amorphous Ga-Zn oxide (Ga:Zn = 2:1), Ga atom (bonded to 5 O at 1.85 to 2.07 Å), defect-free, quenched sample 3 by r²SCAN with semicore states (remark: such values missed their lab check; a learned potential made the glass) => ⁷¹Ga quadrupolar coupling constant C_Q 20.8 MHz